With r²SCAN, we obtain for AgTaO3 in R-3c a total magnetic moment per atom of 0.00 μ_B/atom.
Calculations on Zn3Co2MnO6 in Pm with r2SCAN+U (remark: the magnetic order is undecided) yield a total magnetic moment per atom of 0.00 μ_B/atom.
With GGA-PBEsol, we obtain for Nb3Mn in Pm-3n (remark: the magnetic order is undecided) a total magnetic moment per atom of 0.00 μ_B/atom.
With r²SCAN, we obtain for NbCu4 in C2/m a total magnetic moment per atom of 0.00 μ_B/atom.
With r2SCAN+rVV10, we obtain for Cu3NbTe4 in P3m1 a total magnetic moment per atom of 0.00 μ_B/atom.
Calculations on K2IF in P4/nmm with r²SCAN yield a total magnetic moment per atom of 0.00 μ_B/atom.
Calculations on Fe11Co2Pt3 in Pm-3m with r²SCAN yield a total magnetic moment per atom of 2.38 μ_B/atom.
With r²SCAN, we obtain for YIrB in P212121 a total magnetic moment per atom of 0.00 μ_B/atom.
With r2SCAN+rVV10, we obtain for VSnAs2 in P21/m a total magnetic moment per atom of 0.00 μ_B/atom.
With r²SCAN, we obtain for TaBeB in P-6m2 a total magnetic moment per atom of 0.00 μ_B/atom.
With r²SCAN, we obtain for La3Pt2Au4 in P-62m a total magnetic moment per atom of 0.00 μ_B/atom.
Calculations on NaSr3RuO6 in R-3c with r²SCAN yield a total magnetic moment per atom of 0.00 μ_B/atom.